{"formula": "trigonal ZnSb2", "sg": "P-3m1, No. 164", "xc": "WC", "average volume per atom [Å^3/atom]": 24.1}